Computed values

compound & symmetry & theory & result \\
\hline
AcMn2O6 & P-31m & r2SCAN+U & Mn–O nearest-neighbor distance 1.88 angstrom; Ac–O nearest-neighbor distance 2.50 angstrom \\
Rb2InAlSe4 & Fddd & r2SCAN+rVV10 & Al–Se nearest-neighbor distance 2.42 angstrom; In–Se nearest-neighbor distance 2.57 angstrom; Rb–Se nearest-neighbor distance 3.66 angstrom \\
Li2EuGeO2S2 & C2 & r²SCAN & Ge–O nearest-neighbor distance 1.77 angstrom; Li–O nearest-neighbor distance 1.94 angstrom; Ge–S nearest-neighbor distance 2.21 angstrom; Eu–O nearest-neighbor distance 2.46 angstrom \\
C16H24Mn3N22O10 & P-1 & r2SCAN+rVV10 & Mn–O nearest-neighbor distance 2.12 angstrom; Mn–N nearest-neighbor distance 2.14 angstrom \\
Hf5TiN5 & C2/m & r²SCAN & Hf–N nearest-neighbor distance 2.17 angstrom; Ti–N nearest-neighbor distance 2.19 angstrom \\
C9H15NO & P2_1 & r2SCAN+rVV10 & H–N nearest-neighbor distance 1.02 angstrom; C–H nearest-neighbor distance 1.09 angstrom; C–O nearest-neighbor distance 1.24 angstrom \\
Ra2GdAmO6 & Fm-3m & r²SCAN & Am–O nearest-neighbor distance 2.13 angstrom; Gd–O nearest-neighbor distance 2.27 angstrom; Ra–O nearest-neighbor distance 3.11 angstrom \\
C14H14Cl2N2O4 & P-1 & r2SCAN+rVV10 & H–N nearest-neighbor distance 1.02 angstrom; C–H nearest-neighbor distance 1.08 angstrom; C–O nearest-neighbor distance 1.21 angstrom; dNN(C–C) 1.39 angstrom; C–Cl nearest-neighbor distance 1.77 angstrom \\
Cs3Y2BiTe6 & C2/m & r2SCAN+rVV10 & Y–Te nearest-neighbor distance 3.11 angstrom; Bi–Te nearest-neighbor distance 3.15 angstrom; Cs–Te nearest-neighbor distance 3.76 angstrom \\
Dy5Si3C & P6_3/mcm & r²SCAN & Dy–C nearest-neighbor distance 2.47 angstrom; Dy–Si nearest-neighbor distance 3.00 angstrom \\
Cs6Cr2O7 & P2_1/c & r2SCAN+U & Cr–O nearest-neighbor distance 1.76 angstrom; Cs–O nearest-neighbor distance 2.96 angstrom \\
Sr4Pt2Ga3 & C2/m & r²SCAN & Pt–Ga nearest-neighbor distance 2.57 angstrom; Sr–Pt nearest-neighbor distance 3.10 angstrom \\
Mg2ZrPd3 & P4/mmm & r²SCAN & Mg–Pd nearest-neighbor distance 2.73 angstrom; Zr–Pd nearest-neighbor distance 2.90 angstrom \\
K3LaP2S8 & P21/c & r2SCAN+rVV10 & P–S nearest-neighbor distance 2.00 angstrom; La–S nearest-neighbor distance 2.90 angstrom; K–S nearest-neighbor distance 3.11 angstrom \\
Mg4Pt15Al & P4/mmm & r²SCAN & Pt–Al nearest-neighbor distance 2.73 angstrom; dNN(Pt–Pt) 2.73 angstrom; Mg–Pt nearest-neighbor distance 2.77 angstrom \\
Na2TlLaI6 & R3 & r2SCAN+rVV10 & Na–I nearest-neighbor distance 3.15 angstrom; La–I nearest-neighbor distance 3.17 angstrom; Tl–I nearest-neighbor distance 3.39 angstrom \\